DFT results

* Cd3In2Te6 [R3]: r2SCAN+rVV10 D_calc 5.70 g/cm^3, formation energy ΔE_cp relative to the most competing phases 20 meV atom⁻¹, E_coh per atom 2.68 eV per atom